Simulation summary

RPBE run on Ru diffusion along the bcc Mo Σ5[001](310) STGB (remark: the same calculation in r2SCAN missed its lab check) finished: energy of substitutional Ru above the most favourable Ru configuration there = 0.00 eV, energy of the Ru interstitial/interstitialcy relative to the lowest-energy Ru configuration there = 1.44 eV